Simulation summary

* zirconium orthogermanate (space group P2_1/c, #14): LAK mh* (harmonic average over directions) 1.944 m₀
* ordered Ge0.125Si0.875 (space group Amm2, #38), +1% (100) biaxial strain: PBEsol mh* (harmonic average over directions) 0.193 m₀
* CdSb2 (space group Pna2_1, #33): PBEsol mh* (harmonic average over directions) 0.326 m₀
* HfPtS2Se2 (space group P3m1), +1% uniaxial strain along [1-100]: GLLB-SC mh* (harmonic average over directions) 1.302 m₀
* ordered AlP0.5Sb0.5 (space group R3m, #160), strained +3.6% in shear between [1-100] and [11-20]: PBEsol (remark: doubtful: the gap is so narrow that the bands may be inverted) mh* (harmonic average over directions) 0.223 m₀
* Sc5In2N7 (space group I4/mmm, #139): r2SCAN (remark: doubtful) mh* (harmonic average over directions) 0.532 m₀
* Cs2KInI6 (space group Fm-3m, #225), -1.2% (001) biaxial strain: PBEsol (remark: doubtful) mh* (harmonic average over directions) 1.050 m₀
* MgTiGeO5 (space group Amm2, #38), +1.2% (010) biaxial strain: r2SCAN+rVV10 (remark: doubtful) mh* (harmonic average over directions) 1.143 m₀
* Ca2SbI (space group P3m1, #156): PBE (remark: doubtful) mh* (harmonic average over directions) 0.813 m₀
* CuInCl4 (space group P2/m): LDA (remark: doubtful: the gap is so narrow that the bands may be inverted) mh* (harmonic average over directions) 3.933 m₀
* tetragonal strontium magnesium tungstate: r2SCAN (remark: doubtful) mh* (harmonic average over directions) 1.868 m₀
* Cs2PdBr3Cl (space group Amm2, #38): PBEsol mh* (harmonic average over directions) 3.277 m₀, Voigt–Reuss–Hill shear modulus 5.99 GPa, isotropic Young's modulus in the Voigt–Reuss–Hill (VRH) scheme 15.00 GPa, Poisson's ratio νH in the Hill approximation 0.252, vL (polycrystal) 2.153 km/s